{"formula": "Na2SiP2", "sg": "Ibam, orthorhombic", "case": "(130) face", "xc": "r2SCAN+rVV10", "γ_surf [J m-2]": 0.53}
{"formula": "Tc3Co", "sg": "P63/mmc, hexagonal", "case": "(20-21) face", "xc": "r2SCAN meta-GGA", "γ_surf [J m-2]": 3.01}